DFT results

r2SCAN+rVV10 gives NaSnTe [P-3m1, No. 164] a magnetic moment of 0.0 Bohr magnetons per atom.
r²SCAN predicts that Nb3Sn2B4 [Immm] has a magnetic moment of 0.0 Bohr magnetons per atom.
HSE gives Sr3SnTe4 [R-3m, No. 166] a magnetic moment of 0.0 Bohr magnetons per atom.
r²SCAN gives KBa2AlO4 [P2_13, No. 198] a magnetic moment of 0.0 Bohr magnetons per atom.
r²SCAN gives CsTh6Al7Sn2Si9 [P-6m2] a magnetic moment of 0.0 Bohr magnetons per atom.
r2SCAN+rVV10 gives Hf4Sb2Te3S8 [P3] a magnetic moment of 0.0 Bohr magnetons per atom.
r2SCAN+rVV10 gives SrSn3Se4 [Pm] a magnetic moment of 0.0 Bohr magnetons per atom.
r²SCAN predicts that Pd3Cu2 [P4/mmm] (remark: the magnetic order is undecided) has a magnetic moment of 0.1 Bohr magnetons per atom.
r2SCAN+U predicts that MgFe5O9 [P2_1/c, No. 14] has a magnetic moment of 0.0 Bohr magnetons per atom.
vdW-DF-cx predicts that Rb2KRh2I9 [P-3m1, No. 164] has a magnetic moment of 0.0 Bohr magnetons per atom.
r2SCAN+rVV10 gives KPt2Te3 [R-3m, No. 166] a magnetic moment of 0.0 Bohr magnetons per atom.
r²SCAN gives NpB2 [P6/mmm] a magnetic moment of 1.0 Bohr magnetons per atom. When it is measured, the saturation moment per atom is 0.1 μB (AlB2 type, approximate, magnetization).